When CdZn4S3Te2 (R3m) (+0.75% biaxial strain in the (11-20) plane) is calculated with GGA-PBEsol, the volume is 23.9 Å³ per atom.